Computed values

Within HSE06, AlIn3O6 (space group Imm2) is found to have an average distance from In to its 5 nearest neighbors of 2.123 Å.
The (311) surface of NbRh3 (space group Pm-3m) (3.5 Å film) was studied in LDA, where its near-Fermi-level density of states (DOS, window half-width ≈ 0.2 eV) equals 1.542 states/eV per atom.
V_Te^{0} (site 3 of 3) in Cd5HgSe3Te3 (space group P3m1, no. 156) (36-atom supercell, elemental reference states) was studied in PBEsol (remark: doubtful: two programs disagree under PBEsol), where its ΔEf equals 2.44 eV.
O_P in Ti4N2PSb (space group P-6m2, no. 187) (site fraction 1/4) was studied in r2SCAN, where its substitution energy equals -1.91 eV.
Within AM05, a BaMg2Bi2(101) slab (space group I4/mmm, no. 139) (film thickness 8.8 Å) is found to have a VBM depth below vacuum of 3.98 eV.
Within HSE06, Hf3Pd5 (space group P4/mmm) is found to have a near-Fermi-level density of states (DOS, window half-width ≈ 0.2 eV) of 0.358 states/eV per atom.
N_O (site 2 of 2) in trirutile WV2O6 (N doping level: 8.33%) was studied in LAK, where its near-Fermi-level density of states (DOS, window half-width ≈ 0.4 eV) equals 0.250 states/eV per atom, its spin polarization P close to the Fermi level equals 99.90 %, its total spin moment per cell equals 7 Bohr magnetons and its largest atomic spin magnetic moment equals 1.784 Bohr magnetons.
Within HSE06, a KBiSSe(11-20) slab (space group R3m, no. 160) (film thickness 4.2 Å) is found to have an average nearest-neighbor distance of 2.698 Å, a height difference between the highest and lowest nuclei in the film of 2.325 Å and a smallest interatomic separation of 2.513 Å.
Within PBEsol, a neutral V vacancy in V2RhPt (space group Cmmm) (32-atom cell, from the pure elements) is found to have a ΔEf of 2.67 eV.
Cu substituting for Ag in Pd2Au5Ag (space group Pbam) (1 in 4) was studied in PET-OMat-S (machine-learned potential), where its substitution energy equals 0.09 eV.
Within HSE06, a Ti3Cu2Ga(110) slab (space group P4/mmm, no. 123) (film thickness 3.9 Å) is found to have a near-Fermi-level density of states (DOS, window half-width ≈ 0.2 eV) of 0.794 states/eV per atom.
A nanosheet of Sn2PtS6 (space group C2/m, no. 12) (1-layer-thick film) was studied in HSE06+D3, where its VBM depth below vacuum equals 6.98 eV.
The (100) surface of Cd4ZnS4Te (space group I-4m2) (6.2 Å film) was studied in HSE06, where its calculated energy band gap equals 1.89 eV.
Within mTASK, In_Tl in Cs2TlSb (space group P21/m, no. 11) (In doping level: 12.5%) is found to have a calculated maximum gap around the Fermi energy of 1.289 eV and a calculated energy of the lowest unoccupied state relative to the highest occupied state of 1.289 eV.
H_i^{0} in Y3Ir2In4 (space group P-6, no. 174) (27-atom supercell, elemental reference states) was studied in GAM (remark: doubtful: it includes the strain energy of another functional's geometry), where its ΔEf equals 0.06 eV.
Li_Au in TiAu2 (space group I4/mmm, no. 139) (site fraction 1/18) was studied in r2SCAN, where its unit-cell parameter a equals 3.423 Å, its c lattice constant equals 8.588 Å, its average distance from the dopant site to its 10 nearest neighbors equals 2.799 Å and its volumetric strain based on volume per atom equals -0.607 %.
Within r2SCAN, V_K^{0} in Rb3KAg2P2 (space group Pm, no. 6) (32-atom supercell, elemental reference states) is found to have a ΔEf of 1.39 eV.
V_As^{0} (site 1 of 3) in Sr2MgCu3As4 (space group P-4m2, no. 115) (40-atom supercell) was studied in HSE06, where its near-Fermi-level density of states (DOS, window half-width ≈ 0.4 eV) equals 0.105 states/eV per atom.
Zn_La^{0} (12-fold site) in La3ScZn4 (space group P4/mmm, no. 123) (32-atom supercell, elemental reference states) was studied in PBEsol (remark: doubtful), where its ΔEf equals 0.24 eV.
Within r2SCAN+rVV10, a Na2PdH6(111) slab (space group Fm-3m, no. 225) (film thickness 16.7 Å) is found to have a γ_surf of 0.29 J m⁻².
Within SOGGA, a HfTaNiSi2(010) slab (space group C2/m, no. 12) (film thickness 7.6 Å) is found to have a near-Fermi-level density of states (DOS, window half-width ≈ 0.2 eV) of 0.654 states/eV per atom.
Within r2SCAN, W3Mo2Ni (space group Amm2) is found to have a unit-cell parameter a of 4.360 Å, a b lattice parameter of 3.229 Å, a c lattice constant of 12.80 Å, a mass per unit volume of 14.78 g/cm3, an average nearest-neighbor distance of 2.634 Å and a smallest interatomic separation of 2.619 Å.
Within SOGGA, Ti5Ga2C3 (space group R-3m, no. 166) is found to have a near-Fermi-level density of states (DOS, window half-width ≈ 0.4 eV) of 0.344 states/eV per atom.
YScCS (space group R3m, no. 160) was studied in PBEsol, where its near-Fermi-level density of states (DOS, window half-width ≈ 0.4 eV) equals 0.134 states/eV per atom.
In experiments on GeO2 (phase not stated), the formation enthalpy is -128.6 kcal/mol (298 K). GeO2 (germanium dioxide) (space group Pna21, no. 33) was studied in WC (remark: doubtful: it includes the strain energy of another functional's geometry), where its E_f equals -1.59 eV atom⁻¹.
Within PET-OMat-S (machine-learned potential), the (11-20) surface of Ta2WN3 (space group P-6m2) (4.4 Å film) is found to have a γ_surf of 2.30 J m⁻².
The (11-20) surface of MgSc2Au4In (space group R-3m) (11.7 Å film) was studied in PBEsol, where its near-Fermi-level density of states (DOS, window half-width ≈ 0.2 eV) equals 0.537 states/eV per atom.
Within r2SCAN+D3(BJ), V substituting for Mo in MoOCl4 (space group I4) (1 in 4) is found to have a unit-cell parameter a of 8.358 Å, a c lattice constant of 4.032 Å, an avg. dopant–NN distance of 1.583 Å and a volumetric strain based on volume per atom of 0.582 %.
H_i^{0} in SrCr2As2 (space group I4/mmm, no. 139) (25-atom supercell, elemental reference states) was studied in PBEsol (remark: not the ground state), where its ΔEf equals -0.10 eV.
a SrBiO3(11-20) slab (space group R-3, no. 148) (film thickness 12.2 Å) was studied in HSE06, where its average nearest-neighbor distance equals 2.149 Å, its height difference between the highest and lowest nuclei in the film equals 11.02 Å and its smallest interatomic separation equals 1.984 Å.
Within PBEsol, a BaAgSbSe3(110) slab (space group P21/m, no. 11) (film thickness 11.3 Å) is found to have a γ_surf of 0.41 J m⁻².
A neutral S interstitial in PtTiNb2S8 (space group P3m1) (36-atom cell) was studied in r2SCAN+D3(BJ), where its maximum host-atom displacement equals 0.530 Å.